Simulation summary

When the (100) surface of In3Ga2P5 (I-4m2) (6.0 Å film) is calculated with hybrid DFT (HSE06), the computed band gap is 1.06 eV.

When a 2D form of TcAg₂I₆ (R3̄) (1 monolayer) is calculated with rev-vdW-DF2, the computed band gap is 0.00 eV.

We ran HSE12s on the (101̄0) facet of GaMn₃ (P6₃/mmc) (film thickness 13.2 Å) (remark: not the ground state) and found that its computed band gap is 0.00 eV. In the lab, bulk GaMn3 (tetragonal DO22, I4/mmm) shows a band gap of 0 eV (a metal, no gap).

We ran r²SCAN+rVV10 on the (110) facet of CrPdO₄ (I4₁md) (film thickness 8.9 Å) and found that its computed band gap is 0.00 eV.